First-principles data

Calculations on orthorhombic LaO₃ (Cmcm, No. 63) with DFT-r2SCAN yield a mh* along c of 2.9 m0 and a hole effective mass along [100] of 3.3 m0.
With r2SCAN+rVV10, we obtain for monoclinic CeBaNa₂Cl₈ (P2/m, No. 10) a mh at 5° to [100] of 0.45 m0 and a hole effective mass at 5° from the c* axis of 7.1 m0.
With r2SCAN+U, we obtain for monoclinic MnMgBi₂O₆ (P2₁/c, No. 14) a hole effective mass at 8° from the c* axis of 0.75 m0, a m*h,b of 2.2 m0 and a mh at 8° to [100] of 2.5 m0.
Calculations on orthorhombic ZrAgYS₄ (Imma, No. 74) with DFT-r2SCAN yield a hole effective mass along [100] of 0.28 m0, a mh* along c of 0.80 m0 and a m*h,b of 2.3 m0.
Calculations on trigonal OsLiRbBr₆ (P312, No. 149) with r2SCAN+rVV10 yield a m* of holes parallel to the (001) plane of 5.8 m0.
With r2SCAN+rVV10, we obtain for hexagonal Ba₄OI₆ (P6₃mc, No. 186) a m* of holes parallel to the (001) plane of 9.5 m0 and a mh* along c of 6.3 m0.
Calculations on Ba2MnSe3 (Cmcm) with r2SCAN+rVV10 yield a mh* along c of 1.9 m0, a m*h,b of 5.0 m0 and a hole effective mass along [100] of 15 m0.
With r2SCAN+U+rVV10, we obtain for monoclinic manganese(IV) sulfate (C2/m, No. 12) a hole effective mass mh* at 6° from [001] of 5.0 m0, a hole effective mass at 6° from the normal to the bc plane of 15 m0 and a m*h,b of 19 m0.